First-principles data

Calculations on the (100) surface plane of Co₂RuTa (space group I4/mmm) (3.7 Å thick film) with DFT-HSE06 yield a calculated band gap of 0.00 eV.
With DFT-PBEsol, we obtain for TiHf5Zr3 (space group P-62m) a calculated band gap of 0.00 eV.